Computed values

compound; system; theory; remark; result
bare Cu2O(111); "surface Cu atom (bonded to 2 O; 0.7 Å below the surface's top heavy atom; one of 12 alike)"; PBEsol ΔSCF on r2SCAN+rVV10 geometries; "its lab check passed, but had no case like this; another termination may be more stable; the surface is metastable, as it has a lower form; less sure, as electrons probably drifted into a level that the hole pulls down; less sure for a transition metal in a compound"; XPS chemical shift of Cu 2p3/2 from the substrate component 0.28 eV
gaseous (N,N'-diisopropylacetamidinato)copper dimer ([Cu(iPr-amd)]2); "Cu atom (bonded to 2 N; one of 2 alike), isolated molecule"; HSE06 ΔSCF on r2SCAN+rVV10 geometries; "its lab check passed, but lacked some of these elements; less sure for a transition metal in a compound"; core-level Cu 2p3/2 binding-energy shift (relative to Cu bonded to 2 O and 2 C in gaseous Cu(hfac)(vtms)) -2.14 eV